First-principles data

- WCo2Ag in P4/mmm, on the lattice of TaCo2Ag: MACE-MPA-0 (machine-learned potential) (remark: without LO-TO splitting) top zone-centre optical mode 225 1/cm
- Co₂RuTa in #123: DFT (PBEsol) (remark: without LO-TO splitting) top zone-centre optical mode 240 1/cm